Computed values

Within ωB97M-V//ωB97X-D3(BJ), gaseous MoCl5(NHtBu) (name: (tert-butylamido)pentachloromolybdenum) (remark: not checked against measurements) is found to have a negative-ion vertical detachment energy (ion made up of loosely held fragments) of 4.27 eV. Within CCSD(T)//ωB97X-D3(BJ), gaseous Ru(CO)(PF3) (name: carbonyl(trifluorophosphine)ruthenium) (remark: not checked against measurements) is found to have a VDE of the anion of 2.53 eV. Within r2SCAN-D4//ωB97X-D3(BJ), gaseous TaCl2(OH) (name: dichloro(hydroxo)tantalum) (remark: not checked against measurements) is found to have a VDE of the anion of 1.24 eV. Within ωB97M-V//ωB97X-D3(BJ), gaseous BMe2(NH3) (name: amminedimethylboron) (remark: not checked against measurements; the ion is at best metastable) is found to have a negative-ion vertical detachment energy (ion made up of loosely held fragments) of 0.64 eV.